At the RPBE at r2SCAN's lattice level, a complex of oxygen substituting for nitrogen and yttrium substituting for aluminum in wurtzite AlN in P63mc, no. 186 (defect charge -1, near-Cs geometry, strictly C1) shows an average O–Al bond length over 2 bonds to the defect O of 1.774 Å.